Relaxed structures from a DFT study of S on P's site at the Ga core of the 30° Shockley partial in GaP (F-43m)

They can include metastable forms and reference structures, such as a clean host or a free molecule. Learned potentials proposed many of the starting structures, and made any amorphous part.

The defect in the perfect supercell (Ga288P287S, charge -1), relaxed in r2SCAN:
576
Lattice="20.0321 -18.8864 0 20.0321 18.8864 0 0 0 15.4207" pbc="T T T"
P 22.257 -13.377 -0.001
Ga 24.483 -12.59 0.001
P 17.805 -10.229 -0.001
P 24.483 -10.229 0.002
Ga 20.031 -9.442 0
Ga 26.707 -9.444 0.005
P 20.032 -7.081 0.001
P 26.707 -7.082 0.004
Ga 15.58 -6.294 0
Ga 22.257 -6.295 0.002
Ga 28.929 -6.302 0.01
P 15.58 -3.933 0.001
P 22.257 -3.934 0.003
P 35.609 -3.94 0.008
Ga 11.129 -3.147 -0.001
Ga 17.805 -3.147 0.002
Ga 24.48 -3.145 0.004
P 11.129 -0.786 0
P 17.806 -0.786 0.002
P 24.483 -0.786 0.002
Ga 0.001 0.001 -0.002
Ga 6.678 0.001 -0.001
Ga 13.355 0.001 0.001
Ga 20.032 0.001 0.002
Ga 26.705 0.004 0.004
Ga 33.392 0.007 0.007
P 6.677 2.362 0
P 13.356 2.362 0.002
P 20.033 2.361 0.002
P 26.708 2.363 0
Ga 8.903 3.148 0.001
Ga 15.581 3.148 0.002
Ga 22.257 3.149 0.002
Ga 28.931 3.152 -0.001
Ga 35.614 3.151 -0.002
P 8.904 5.511 0.002
P 15.582 5.51 0.003
P 22.258 5.509 0.001
Ga 11.13 6.295 0.002
Ga 17.808 6.295 0.001
Ga 24.483 6.297 0
P 11.13 8.659 0.003
P 17.809 8.656 0.002
P 24.484 8.657 -0.001
Ga 13.354 9.438 0.001
Ga 20.034 9.443 0.001
P 13.362 11.809 0.014
P 20.034 11.803 0
Ga 15.592 12.585 0.002
Ga 31.111 -3.117 0.078
Ga 18.919 -15.737 1.926
P 18.919 -13.376 1.926
P 25.596 -13.376 1.928
Ga 14.466 -12.589 1.925
Ga 21.144 -12.589 1.927
P 14.467 -10.228 1.926
P 21.143 -10.228 1.928
P 27.821 -10.229 1.931
Ga 10.015 -9.442 1.925
Ga 16.692 -9.441 1.927
Ga 23.369 -9.441 1.929
P 10.016 -7.081 1.926
P 16.693 -7.081 1.927
P 23.37 -7.081 1.93
P 30.047 -7.085 1.933
Ga 12.24 -6.294 1.926
Ga 18.918 -6.293 1.928
Ga 25.594 -6.295 1.933
Ga 32.271 -6.302 1.939
P 5.564 -3.933 1.925
P 12.241 -3.933 1.927
P 18.919 -3.933 1.93
P 25.596 -3.934 1.93
P 32.282 -3.94 1.929
Ga 7.789 -3.146 1.926
Ga 14.466 -3.146 1.928
Ga 21.145 -3.147 1.931
Ga 27.822 -3.145 1.935
Ga 34.505 -3.141 1.936
P 1.113 -0.787 1.925
P 7.79 -0.785 1.927
P 14.467 -0.785 1.929
P 21.145 -0.786 1.93
P 27.824 -0.788 1.927
P 34.502 -0.784 1.93
Ga 3.338 0.001 1.925
Ga 10.015 0.002 1.927
Ga 16.694 0.001 1.93
Ga 23.371 0.001 1.931
Ga 30.047 -0.002 1.933
Ga 36.73 0.004 1.927
P 3.338 2.362 1.926
P 10.016 2.363 1.928
P 16.694 2.362 1.93
P 23.371 2.361 1.929
P 30.049 2.361 1.923
P 36.725 2.363 1.925
Ga 5.563 3.149 1.928
Ga 12.242 3.149 1.929
Ga 18.92 3.148 1.93
Ga 25.596 3.148 1.928
Ga 32.273 3.15 1.927
P 12.243 5.51 1.93
P 18.921 5.509 1.929
P 25.597 5.509 1.927
P 32.273 5.509 1.925
Ga 7.79 6.296 1.929
Ga 14.47 6.295 1.93
Ga 21.147 6.295 1.929
Ga 27.822 6.296 1.926
P 14.47 8.658 1.93
P 21.146 8.656 1.928
P 27.822 8.657 1.926
Ga 10.015 9.438 1.933
Ga 16.699 9.439 1.929
Ga 23.372 9.443 1.927
P 16.698 11.802 1.93
P 23.371 11.805 1.926
Ga 18.925 12.588 1.928
Ga 25.596 12.592 1.925
P 18.92 14.949 1.926
Ga 21.146 15.738 1.925
P 20.031 -16.525 3.853
Ga 22.258 -15.738 3.854
P 15.58 -13.376 3.852
P 22.257 -13.376 3.854
Ga 17.806 -12.589 3.854
Ga 24.483 -12.59 3.856
P 11.128 -10.229 3.853
P 17.805 -10.228 3.854
P 24.483 -10.229 3.857
Ga 13.354 -9.441 3.853
Ga 20.031 -9.442 3.856
Ga 26.708 -9.443 3.858
P 13.354 -7.081 3.853
P 20.032 -7.081 3.856
P 26.709 -7.082 3.859
Ga 8.903 -6.294 3.853
Ga 15.58 -6.295 3.855
Ga 22.257 -6.294 3.857
Ga 28.932 -6.296 3.862
P 8.902 -3.933 3.854
P 15.58 -3.933 3.856
P 22.258 -3.933 3.858
P 28.937 -3.935 3.857
P 35.615 -3.935 3.855
Ga 4.452 -3.147 3.853
Ga 11.129 -3.147 3.854
Ga 17.806 -3.147 3.857
Ga 24.481 -3.147 3.859
Ga 31.157 -3.142 3.858
P 4.451 -0.786 3.853
P 11.129 -0.785 3.855
P 17.807 -0.786 3.857
P 24.484 -0.787 3.858
P 31.163 -0.787 3.855
P 37.839 -0.787 3.854
Ga 0.002 0.001 3.853
Ga 6.677 0 3.854
Ga 13.355 0.001 3.856
Ga 20.032 0.001 3.857
Ga 26.708 0.001 3.857
Ga 33.386 0.005 3.859
P 6.677 2.362 3.855
P 13.355 2.362 3.857
P 20.033 2.361 3.857
P 26.71 2.361 3.855
P 33.387 2.363 3.853
Ga 8.903 3.148 3.856
Ga 15.581 3.148 3.857
Ga 22.257 3.149 3.857
Ga 28.934 3.148 3.854
Ga 35.613 3.151 3.853
P 8.903 5.51 3.857
P 15.581 5.51 3.858
P 22.258 5.509 3.857
P 28.935 5.508 3.853
Ga 11.129 6.294 3.857
Ga 17.807 6.295 3.857
Ga 24.483 6.297 3.855
Ga 31.16 6.297 3.853
P 11.13 8.656 3.859
P 17.808 8.657 3.857
P 24.484 8.657 3.854
Ga 13.355 9.441 3.859
Ga 20.034 9.444 3.856
Ga 26.709 9.445 3.853
P 13.357 11.803 3.86
P 20.033 11.804 3.855
P 26.709 11.806 3.852
Ga 15.582 12.591 3.855
Ga 22.259 12.592 3.854
P 22.257 14.953 3.853
Ga 17.809 15.74 3.854
Ga 18.919 -15.736 5.781
P 18.918 -13.376 5.781
P 25.596 -13.376 5.784
Ga 14.466 -12.588 5.78
Ga 21.144 -12.588 5.782
P 14.466 -10.228 5.781
P 21.144 -10.228 5.783
P 27.822 -10.229 5.786
Ga 10.015 -9.441 5.78
Ga 16.691 -9.441 5.782
Ga 23.369 -9.441 5.785
P 10.015 -7.081 5.781
P 16.692 -7.08 5.783
P 23.37 -7.081 5.785
P 30.05 -7.084 5.785
Ga 12.24 -6.293 5.781
Ga 18.918 -6.293 5.784
Ga 25.596 -6.294 5.785
Ga 32.275 -6.298 5.786
P 5.565 -3.934 5.78
P 12.241 -3.932 5.782
P 18.918 -3.933 5.785
P 25.597 -3.934 5.786
P 32.28 -3.937 5.785
Ga 7.789 -3.146 5.781
Ga 14.466 -3.146 5.783
Ga 21.144 -3.147 5.785
Ga 27.822 -3.147 5.785
Ga 34.504 -3.146 5.781
P 1.113 -0.786 5.781
P 7.79 -0.785 5.782
P 14.467 -0.785 5.784
P 21.146 -0.786 5.785
P 27.823 -0.787 5.784
P 34.503 -0.787 5.781
Ga 3.338 0.001 5.78
Ga 10.015 0.001 5.783
Ga 16.694 0.001 5.784
Ga 23.372 0 5.785
Ga 30.048 0.001 5.783
Ga 36.727 0.001 5.78
P 3.338 2.362 5.781
P 10.016 2.362 5.784
P 16.694 2.362 5.785
P 23.372 2.361 5.784
P 30.048 2.361 5.782
P 36.726 2.362 5.78
Ga 5.563 3.149 5.783
Ga 12.242 3.149 5.785
Ga 18.921 3.148 5.785
Ga 25.598 3.147 5.783
Ga 32.273 3.149 5.781
P 12.243 5.509 5.785
P 18.92 5.509 5.784
P 25.597 5.508 5.782
P 32.273 5.51 5.781
Ga 7.79 6.296 5.784
Ga 14.469 6.295 5.786
Ga 21.147 6.295 5.784
Ga 27.822 6.297 5.781
P 14.47 8.657 5.785
P 21.148 8.656 5.782
P 27.822 8.658 5.78
Ga 10.017 9.442 5.785
Ga 16.696 9.442 5.784
Ga 23.373 9.443 5.781
P 16.695 11.804 5.783
P 23.372 11.805 5.781
Ga 18.922 12.591 5.782
Ga 25.597 12.592 5.78
P 18.92 14.952 5.781
Ga 21.146 15.739 5.781
P 20.031 -16.524 7.708
Ga 22.258 -15.737 7.709
P 15.58 -13.376 7.707
P 22.257 -13.376 7.709
Ga 17.806 -12.589 7.709
Ga 24.483 -12.59 7.711
P 11.128 -10.228 7.708
P 17.805 -10.228 7.71
P 24.483 -10.229 7.712
Ga 13.354 -9.441 7.708
Ga 20.031 -9.442 7.71
Ga 26.708 -9.443 7.713
P 13.354 -7.08 7.708
P 20.033 -7.081 7.711
P 26.708 -7.082 7.714
Ga 8.903 -6.294 7.708
Ga 15.58 -6.294 7.71
Ga 22.258 -6.294 7.712
Ga 28.931 -6.296 7.707
P 8.902 -3.933 7.709
P 15.58 -3.933 7.711
P 22.259 -3.933 7.712
P 28.937 -3.935 7.713
P 35.615 -3.934 7.708
Ga 4.452 -3.147 7.708
Ga 11.129 -3.147 7.71
Ga 17.805 -3.147 7.712
Ga 24.483 -3.146 7.713
Ga 31.155 -3.145 7.711
P 4.451 -0.786 7.708
P 11.129 -0.785 7.71
P 17.806 -0.786 7.712
P 24.485 -0.787 7.713
P 31.163 -0.787 7.711
P 37.839 -0.786 7.707
Ga 0.002 0.001 7.709
Ga 6.677 0.001 7.71
Ga 13.355 0.001 7.712
Ga 20.032 0.001 7.712
Ga 26.708 0.002 7.711
Ga 33.387 0.005 7.705
P 6.677 2.362 7.71
P 13.355 2.362 7.713
P 20.033 2.361 7.712
P 26.71 2.361 7.711
P 33.387 2.363 7.708
Ga 8.903 3.148 7.711
Ga 15.581 3.148 7.713
Ga 22.258 3.149 7.712
Ga 28.933 3.151 7.709
Ga 35.613 3.151 7.707
P 8.904 5.51 7.712
P 15.581 5.51 7.714
P 22.258 5.509 7.712
P 28.935 5.51 7.707
Ga 11.13 6.295 7.712
Ga 17.807 6.296 7.712
Ga 24.484 6.297 7.709
Ga 31.16 6.298 7.708
P 11.131 8.656 7.712
P 17.808 8.657 7.711
P 24.485 8.657 7.709
Ga 13.355 9.441 7.712
Ga 20.034 9.444 7.71
Ga 26.71 9.445 7.708
P 13.357 11.803 7.712
P 20.033 11.804 7.709
P 26.709 11.805 7.707
Ga 15.582 12.591 7.711
Ga 22.259 12.592 7.708
P 22.258 14.953 7.708
Ga 17.81 15.741 7.707
Ga 18.919 -15.737 9.636
P 18.919 -13.376 9.637
P 25.596 -13.376 9.639
Ga 14.466 -12.588 9.634
Ga 21.144 -12.589 9.637
P 14.467 -10.227 9.636
P 21.143 -10.228 9.638
P 27.821 -10.229 9.64
Ga 10.015 -9.442 9.636
Ga 16.692 -9.441 9.637
Ga 23.37 -9.441 9.639
P 10.016 -7.081 9.636
P 16.693 -7.08 9.638
P 23.371 -7.08 9.64
P 30.047 -7.085 9.636
Ga 12.24 -6.294 9.636
Ga 18.919 -6.293 9.638
Ga 25.595 -6.295 9.64
Ga 32.27 -6.302 9.631
P 5.564 -3.933 9.636
P 12.241 -3.933 9.638
P 18.919 -3.933 9.639
P 25.596 -3.934 9.644
P 32.282 -3.94 9.638
Ga 7.789 -3.146 9.637
Ga 14.466 -3.146 9.639
Ga 21.145 -3.147 9.64
Ga 27.824 -3.146 9.635
Ga 34.506 -3.142 9.629
P 1.113 -0.787 9.636
P 7.79 -0.785 9.637
P 14.467 -0.785 9.639
P 21.145 -0.786 9.64
P 27.825 -0.788 9.64
P 34.502 -0.784 9.633
Ga 3.338 0.001 9.636
Ga 10.015 0.002 9.637
Ga 16.694 0.001 9.64
Ga 23.371 0.001 9.64
Ga 30.047 0 9.633
Ga 36.73 0.004 9.633
P 3.338 2.363 9.637
P 10.016 2.363 9.639
P 16.694 2.362 9.64
P 23.371 2.361 9.639
P 30.048 2.362 9.637
P 36.725 2.363 9.634
Ga 5.563 3.149 9.638
Ga 12.242 3.149 9.64
Ga 18.921 3.148 9.64
Ga 25.597 3.148 9.637
Ga 32.273 3.151 9.634
P 12.243 5.511 9.64
P 18.921 5.509 9.639
P 25.597 5.509 9.637
P 32.273 5.51 9.636
Ga 7.79 6.296 9.639
Ga 14.47 6.296 9.641
Ga 21.147 6.295 9.639
Ga 27.823 6.296 9.636
P 14.472 8.659 9.641
P 21.147 8.656 9.637
P 27.823 8.657 9.636
Ga 10.015 9.439 9.639
Ga 16.7 9.44 9.639
Ga 23.373 9.444 9.636
P 16.698 11.803 9.636
P 23.371 11.805 9.636
Ga 18.925 12.589 9.637
Ga 25.596 12.592 9.635
P 18.921 14.951 9.636
Ga 21.147 15.739 9.635
Ga 31.115 -3.111 11.491
P 20.031 -16.525 11.563
Ga 22.258 -15.738 11.564
P 15.579 -13.376 11.562
P 22.258 -13.376 11.564
Ga 17.806 -12.59 11.564
Ga 24.484 -12.59 11.566
P 11.128 -10.229 11.563
P 17.806 -10.229 11.565
P 24.483 -10.229 11.567
Ga 13.354 -9.441 11.563
Ga 20.031 -9.442 11.566
Ga 26.708 -9.444 11.567
P 13.354 -7.081 11.564
P 20.032 -7.081 11.566
P 26.709 -7.082 11.569
Ga 8.903 -6.294 11.564
Ga 15.58 -6.295 11.565
Ga 22.257 -6.294 11.567
Ga 28.93 -6.302 11.559
P 8.903 -3.933 11.564
P 15.581 -3.933 11.566
P 22.257 -3.934 11.568
P 28.931 -3.94 11.575
P 35.612 -3.941 11.554
Ga 4.452 -3.147 11.563
Ga 11.129 -3.147 11.565
Ga 17.806 -3.147 11.567
Ga 24.479 -3.145 11.568
P 4.452 -0.786 11.563
P 11.129 -0.785 11.565
P 17.807 -0.786 11.567
P 24.483 -0.786 11.569
P 31.165 -0.776 11.572
P 37.837 -0.787 11.562
Ga 0.002 0.001 11.563
Ga 6.678 0.001 11.565
Ga 13.355 0.001 11.567
Ga 20.032 0.001 11.567
Ga 26.705 0.004 11.564
Ga 33.392 0.008 11.557
P 6.677 2.363 11.566
P 13.355 2.362 11.567
P 20.033 2.361 11.567
P 26.709 2.362 11.566
P 33.386 2.364 11.562
Ga 8.904 3.149 11.567
Ga 15.581 3.148 11.568
Ga 22.257 3.149 11.567
Ga 28.932 3.151 11.563
Ga 35.613 3.152 11.561
P 8.904 5.511 11.567
P 15.582 5.51 11.569
P 22.259 5.509 11.566
P 28.935 5.51 11.563
Ga 11.13 6.295 11.568
Ga 17.808 6.295 11.567
Ga 24.483 6.297 11.565
Ga 31.16 6.297 11.563
P 11.13 8.659 11.568
P 17.809 8.656 11.567
P 24.484 8.658 11.564
Ga 13.353 9.439 11.57
Ga 20.035 9.443 11.565
Ga 26.709 9.445 11.563
P 13.36 11.811 11.56
P 20.034 11.804 11.565
P 26.709 11.806 11.562
Ga 15.591 12.585 11.564
Ga 22.26 12.592 11.564
P 22.257 14.953 11.563
Ga 17.812 15.742 11.566
Ga 18.918 -15.738 13.492
P 18.918 -13.378 13.491
P 25.597 -13.375 13.494
Ga 14.466 -12.589 13.49
Ga 21.144 -12.589 13.491
P 14.466 -10.229 13.491
P 21.144 -10.228 13.494
P 27.821 -10.225 13.496
Ga 10.015 -9.442 13.491
Ga 16.692 -9.441 13.492
Ga 23.369 -9.442 13.495
P 10.015 -7.081 13.491
P 16.693 -7.081 13.493
P 23.37 -7.081 13.495
P 30.043 -7.074 13.495
Ga 32.28 -6.391 13.499
Ga 12.241 -6.293 13.491
Ga 18.918 -6.294 13.494
Ga 25.597 -6.294 13.496
P 5.565 -3.934 13.491
P 12.242 -3.933 13.492
P 18.918 -3.933 13.495
P 25.594 -3.934 13.496
S 32.277 -3.937 13.495
Ga 7.789 -3.146 13.492
Ga 14.467 -3.146 13.493
Ga 21.144 -3.147 13.496
Ga 27.813 -3.142 13.495
Ga 34.592 -3.122 13.49
P 1.112 -0.786 13.492
P 7.79 -0.785 13.493
P 14.468 -0.785 13.494
P 21.145 -0.786 13.495
P 27.819 -0.784 13.494
P 34.492 -0.783 13.492
Ga 3.339 0.002 13.49
Ga 10.015 0.002 13.493
Ga 16.694 0.001 13.495
Ga 23.37 0.001 13.496
Ga 30.04 0.008 13.494
Ga 36.731 -0.002 13.491
P 3.338 2.363 13.491
P 10.016 2.363 13.494
P 16.694 2.362 13.495
P 23.371 2.361 13.494
P 30.047 2.364 13.491
P 36.722 2.362 13.49
Ga 5.564 3.15 13.494
Ga 12.242 3.149 13.495
Ga 18.921 3.148 13.495
Ga 25.596 3.149 13.493
Ga 32.273 3.148 13.491
P 12.243 5.51 13.495
P 18.921 5.509 13.494
P 25.597 5.51 13.492
P 32.273 5.51 13.491
Ga 7.791 6.298 13.494
Ga 14.47 6.295 13.496
Ga 21.148 6.295 13.494
Ga 27.822 6.297 13.491
P 14.469 8.659 13.496
P 21.147 8.656 13.493
P 27.822 8.658 13.491
Ga 10.021 9.44 13.496
Ga 16.699 9.438 13.495
Ga 23.373 9.443 13.492
P 16.699 11.802 13.493
P 23.372 11.804 13.491
Ga 18.927 12.59 13.492
Ga 25.597 12.591 13.491
P 18.919 14.951 13.491
Ga 21.146 15.739 13.491
P 20.031 -16.525 15.419
Ga 22.258 -15.738 15.419
P 15.58 -13.377 15.418
Ga 17.806 -12.59 15.419
P 11.128 -10.229 15.418
Ga 13.354 -9.442 15.419
P 13.354 -7.081 15.419
Ga 8.903 -6.294 15.419
P 8.903 -3.933 15.419
P 28.927 -3.941 15.416
Ga 4.452 -3.147 15.418
P 4.451 -0.786 15.418
P 31.165 -0.78 15.414
P 37.837 -0.786 15.419
P 33.386 2.362 15.418
P 28.934 5.51 15.418
Ga 31.16 6.298 15.419
Ga 26.71 9.445 15.419
P 26.709 11.805 15.418
Ga 22.26 12.592 15.419
P 22.258 14.952 15.418
Ga 17.811 15.743 15.417
